[revTPSS] hexagonal ruthenium silicide Ru2Si (P-62m): mean density of states in a window of roughly ±0.2 eV centred on E_F = 0.733 states/eV per atom